First-principles data

ordered Zn0.25Hg0.75S (P-43m) / CHGNet 0.3.0 (machine-learned potential) / cell volume per atom 25.3 Å^3/atom
Sc2GeO4 (R-3m) / PET-MAD-S 1.6 (machine-learned potential) / cell volume per atom 12.9 Å^3/atom
Cu4Fe3Ni (P-4m2) / HSE / E_form 0.08 eV atom⁻¹
ordered K0.5Na2.5As (Immm) / WC / cell volume per atom 30.9 Å^3/atom